Calculated properties

TaWGe₂Si₂ (Amm2, no. 38)
functional: PET-MAD-S 1.6 (machine-learned potential)
average volume per atom: 15 Å³ per atom

ordered InTe₀.₅Se₀.₅ (Cm, no. 8), isolated sheet, thickness of 2 layers
functional: MACE-MPA-0+D3(BJ) (machine-learned potential)
cleavage energy: 0.3 J/m²

Al₆P₅As (P3m1, no. 156), neutral P monovacancy (site 2 of 5), 36-atom simulation cell
functional: DFT-PBEsol
average outward movement of the atoms coordinating the defect site: -0.247 angstrom
maximum host-atom displacement: 0.532 angstrom

MgZnO2 (P3m1), Li substituting for Mg, 1 in 9
functional: DFT-PBE
remark: doubtful: the moment doesn't fit the electron count, so bands are partly filled on this k-mesh
total magnetization of the cell: 0.657 μ_B
highest spin magnetic moment among all atomic sites: 0.074 μ_B

PtSnS(001) slab (P2₁3, no. 198), 12.2 Å thin film
functional: DFT-HSE06
ionization potential (IP): 4.8 eV

α-MgH₂(001) slab (P4₂/mnm, no. 136), 6.0 Å thin film
functional: HSE06@PBE
ionization potential (IP): 6.4 eV

Cs3P2Br7Cl2 (Cm)
functional: DFT-r2SCAN
average volume per atom: 34 Å³ per atom

CdHgSTe (R3m, no. 160)
functional: DFT-PBEsol
average volume per atom: 30 Å³ per atom

TiNbGe₄(110) slab (F222, no. 22), 6.6 Å thin film
functional: DFT-PBE
nearest-neighbor distance averaged over all atoms: 2.560 angstrom
separation of the film's two opposite outermost atomic planes: 6.255 angstrom
smallest interatomic separation: 2.516 angstrom

C₂As₂Te (P-3m1, no. 164), isolated sheet, 1 layer thick
functional: r2SCAN+D3(BJ)
work function Φ: 4.8 eV

BAlNP(11-20) slab (R3m, no. 160), 6.3 Å thin film
functional: PET-MAD-S 1.6 (machine-learned potential)
E_surf: 1.5 J/m²

orthorhombic MnP(001) slab, 5.9 Å thin film
functional: DFT-PBEsol
D(E) averaged from about 0.2 eV below to about 0.2 eV above E_F: 0.829 states/eV per atom
spin polarisation near the Fermi level: -34.81 %
highest spin magnetic moment among all atomic sites: 2.348 μ_B

MgZn₃S₃Se(11-20) slab (R3m, no. 160), 5.9 Å thin film
functional: DFT-PBE
nearest-neighbor distance averaged over all atoms: 2.331 angstrom
separation of the film's two opposite outermost atomic planes: 4.372 angstrom
smallest interatomic separation: 2.259 angstrom

Cd₂AsCl(11-20) slab (P3m1, no. 156), 4.5 Å thin film
functional: DFT-PBE
electron affinity: 3.7 eV

Pt3Au2Cu (C2/m)
functional: DFT-PBEsol
a-axis lattice constant: 9.354 angstrom
b lattice parameter: 2.774 angstrom
unit cell dimension c: 7.656 angstrom
theoretical density: 19.19 g/cc
nearest-neighbor distance averaged over all atoms: 2.692 angstrom
conventional unit-cell parameter β: 114.8 °

YVAl6 (I4mm), (100) surface, 4.0 Å film
functional: DFT-PBEsol
work function Φ: 3.9 eV

NbC (F-43m, no. 216), Ga incorporated on the Nb sublattice, 1 in every 16 substituted
functional: DFT-PBE
D(E) averaged from about 0.4 eV below to about 0.4 eV above E_F: 0.490 states/eV per atom

Ga3SbS4 (I4/mmm)
functional: MACE-MPA-0 (machine-learned potential)
remark: without LO-TO splitting
highest optical phonon frequency at Γ: 209 cm⁻¹

Bi4SeTe5 (P2/m), sheet, 1 layer
functional: PBE+D3
ionization potential (IP): 5.2 eV

ordered HgS₀.₂Se₀.₈(11-20) slab (R3m, no. 160), 4.3 Å thin film
functional: DFT (LDA)
electron affinity: 4.4 eV

4H-Ge (P63/mmc), neutral Ge vacancy (site 2 of 2), 72-atom cell, from the pure elements
functional: DFT-PBEsol
remark: doubtful
ΔE_f: 1.9 eV

Ta₃Nb₃S₄O₄ (Pm, no. 6)
functional: DFT-PBE
theoretical band gap E_g: 0.0 eV

BiRuO₃(11-20) slab (R3c, no. 161), 5.8 Å thin film
functional: DFT-r2SCAN
D(E) averaged from about 0.2 eV below to about 0.2 eV above E_F: 0.663 states/eV per atom

PbF2 (Fm-3m), (111) surface, 6.9 Å film
functional: DFT (LDA)
remark: doubtful: it includes the strain energy of another functional's geometry
E_surf: 0.3 J/m²